With DD-r²SCAN, we obtain for B on Si's site next to interstitial Mn in diamond cubic Si in Fd-3m (in its lowest form at each charge) a relaxation volume (charge +1, Fermi level at the valence band top) of -7.2 Å³, a relaxation volume (charge +1, Fermi level at the conduction band bottom) of -9.9 Å³, a slope of the formation energy with tensile biaxial strain in the (001) plane (charge +1, Fermi level at the valence band top) of 56 meV/%, a slope of the formation energy with tensile strain under uniaxial stress along [110] (charge +1, Fermi level at the valence band top, minimum over orientations) of 15 meV/% and a slope of the formation energy with tensile strain under uniaxial stress along [110] (charge +1, Fermi level at the valence band top, maximum over orientations) of 37 meV/%.
Calculations on yttrium-site hafnium in cubic Y2O3 in Ia-3 (most stable configuration of each charge state) with DFT-HSE06 (remark: not checked against measurements) yield a relaxation volume (charge +1, Fermi level at the valence band top) of -7.8 Å³, a relaxation volume (charge +1, Fermi level at the conduction band bottom) of -3.2 Å³, a slope of the formation energy with tensile biaxial strain in the (001) plane (charge +1, Fermi level at the valence band top, minimum over orientations) of 70 meV/%, a slope of the formation energy with tensile biaxial strain in the (001) plane (charge +1, Fermi level at the valence band top, maximum over orientations) of 78 meV/%, a slope of the formation energy with tensile strain under uniaxial stress along [110] (charge +1, Fermi level at the valence band top, minimum over orientations) of 13 meV/% and a slope of the formation energy with tensile strain under uniaxial stress along [110] (charge +1, Fermi level at the valence band top, maximum over orientations) of 44 meV/%.
Calculations on Ge on Ga's site next to a vacancy of O in beta-Ga2O3 in C2/m (in its lowest form at each charge) with DD-r²SCAN (remark: not checked against measurements) yield a relaxation volume (charge +1, Fermi level at the valence band top) of -3.1 Å³, a relaxation volume (charge +1, Fermi level at the conduction band bottom) of 4.1 Å³, a slope of the formation energy with tensile biaxial strain in the (001) plane (charge +1, Fermi level at the valence band top) of 92 meV/% and a slope of the formation energy with tensile strain under uniaxial stress along [100] (charge +1, Fermi level at the valence band top) of -57 meV/%.
With DFT-r2SCAN, we obtain for an interstitial chlorine atom in Ta2N in P-31m (another low-energy site, Cl with 6 Ta and 8 N neighbors, 2.16 Å from the nearest ideal Ta lattice position) (remark: rough, from a coarse k-mesh) a relaxation volume of 13.6 Å³.
With DD-r²SCAN, we obtain for an oxygen divacancy (V_O–V_O) in o-HfO2 in Pca2_1 (most stable configuration of each charge state) (remark: not checked against measurements) a relaxation volume (charge -4, Fermi level at the valence band top) of 6.0 Å³, a relaxation volume (charge -4, Fermi level at the conduction band bottom) of -1.2 Å³, a slope of the formation energy with tensile biaxial strain in the (001) plane (charge -4, Fermi level at the valence band top) of -19 meV/% and a slope of the formation energy with tensile strain under uniaxial stress along [100] (charge -4, Fermi level at the valence band top) of 122 meV/%.
With DD-r²SCAN, we obtain for As on C's site next to O on C's site in C in Fd-3m (in its lowest form at each charge) (remark: the pair may not be bound) a relaxation volume (charge +2, Fermi level at the valence band top) of 13.2 Å³, a relaxation volume (charge +2, Fermi level at the conduction band bottom) of 15.0 Å³, a slope of the formation energy with tensile biaxial strain in the (001) plane (charge +2, Fermi level at the valence band top, minimum over orientations) of -741 meV/%, a slope of the formation energy with tensile biaxial strain in the (001) plane (charge +2, Fermi level at the valence band top, maximum over orientations) of -594 meV/%, a slope of the formation energy with tensile strain under uniaxial stress along [110] (charge +2, Fermi level at the valence band top, minimum over orientations) of -471 meV/% and a slope of the formation energy with tensile strain under uniaxial stress along [110] (charge +2, Fermi level at the valence band top, maximum over orientations) of -263 meV/%.
Calculations on an interstitial vanadium atom in wurtzite AlN (most stable configuration on the diffusion path) with DFT-r2SCAN (remark: depends on the cell's size; a rival form or path lies close; not checked against measurements) yield a relaxation volume (charge +2, Fermi level at the valence band top) of 10.9 Å³ and a relaxation volume (charge +2, Fermi level at the conduction band bottom) of 24.4 Å³.
Calculations on a vacancy on the phosphorus sublattice in zinc-blende GaP in F-43m (most stable configuration of each charge state) with DFT-HSE06 (remark: not checked against measurements) yield a relaxation volume (charge +1, Fermi level at the valence band top) of -6.0 Å³, a relaxation volume (charge +1, Fermi level at the conduction band bottom) of -9.2 Å³, a slope of the formation energy with tensile biaxial strain in the (001) plane (charge +1, Fermi level at the valence band top, minimum over orientations) of 25 meV/%, a slope of the formation energy with tensile biaxial strain in the (001) plane (charge +1, Fermi level at the valence band top, maximum over orientations) of 62 meV/%, a slope of the formation energy with tensile strain under uniaxial stress along [110] (charge +1, Fermi level at the valence band top, minimum over orientations) of -8 meV/% and a slope of the formation energy with tensile strain under uniaxial stress along [110] (charge +1, Fermi level at the valence band top, maximum over orientations) of 68 meV/%.